Simulation summary

Within r2SCAN+rVV10, a Va_{Fe}⁰ center (site 3 of 3) in Fe₇Ir (space group I4/mmm) (32-atom supercell) is found to have a density of states within about 0.4 eV of the Fermi level of 0.648 states/eV per atom, a spin polarisation near the Fermi level of -47.08 %, a net spin moment of the cell of 77.97 μB and a largest spin moment on one atom of 3.032 μB.